According to HSE06, Ru(Sn) in rutile tin dioxide in P42/mnm, No. 136 (charge +1, spin 3/2, about D2h symmetry, nucleus: Sn with 6 O at 2.06 to 2.13 Å, 3.74 Å from the atom with the most spin, mean of 4 alike) (remark: the isotropic part lacks core polarization) has a tin-119 hyperfine tensor eigenvalue with the smallest absolute value of -7.90 MHz, a principal ¹¹⁹Sn hyperfine coupling constant of intermediate magnitude of -8.11 MHz and a largest-magnitude ¹¹⁹Sn A-tensor principal component of -11.9 MHz.

According to HSE06, the Mg(Zn)-Sn(Zn) associate in wurtzite zinc oxide (charge +1, spin 1/2, about Cs symmetry, nucleus: Sn with 4 O at 2.02 to 2.03 Å, part of the defect and with the most spin) (remark: probably depends on the cell's size; the isotropic part lacks core polarization) has a tin-119 hyperfine tensor eigenvalue with the smallest absolute value of -9439 MHz, a principal ¹¹⁹Sn hyperfine coupling constant of intermediate magnitude of -9439 MHz and a largest-magnitude ¹¹⁹Sn A-tensor principal component of -9440 MHz.

At the HSE06 level, the Ca(Ga)-Sn(Ga) associate in alpha-gallium nitride (charge +1, spin 1/2, about C1 symmetry, nucleus: Sn with 4 N at 2.00 to 2.05 Å, part of the defect, 4.9 Å from the atom with the most spin) (remark: rough, as it's sensitive to the k-mesh; the isotropic part lacks core polarization) shows a tin-119 hyperfine tensor eigenvalue with the smallest absolute value of 0.52 MHz, a principal ¹¹⁹Sn hyperfine coupling constant of intermediate magnitude of 1.15 MHz and a largest-magnitude ¹¹⁹Sn A-tensor principal component of 1.18 MHz.